Computed values

We ran HSE06 on r²SCAN geometries on a Zn atom (bonded to 3 O and 1 H; to 4 O without the defect; 1.76 Å from the defect) at an O vacancy holding one H (charge -1; as H on metal; the missing O was bonded to 1 In, 1 Ga and 2 Zn; nearest metals Zn at 1.8 Å, In at 2.0 Å, Ga at 2.2 Å, Zn at 2.3 Å and In at 3.4 Å) in a-InGaZnO₄ (cooling rate 270 K/ps) (remark: such values missed their lab check; a learned potential made the glass; it may ionize in a larger cell; metals trap two of the electrons, and in HSE06 such forms are almost never as stable as charge +1; includes a lasting rearrangement of the glass) and found that its quadrupole coupling C_Q of ⁶⁷Zn is 18.7 MHz.